compound & space group & case & theory & result \\
\hline
DyZnAsO & #186 & $\mathrm{H_{i}}$ center & r2SCAN, against HSE06's band edges & formation energy of H_i⁺ at the VBM 1.50 eV \\
NiFeTi$_2$O$_6$(001) & #2 & on: cation & r2SCAN+U & adsorption energy E$_{ads}$ of CO on a surface metal or metalloid cation -0.59 eV; adsorption energy E$_{ads}$ of H$_2$O on a surface metal or metalloid cation -0.97 eV; E$_{ads}$(CO) − E$_{ads}$(H$_2$O) on a metal or metalloid ion 0.38 eV \\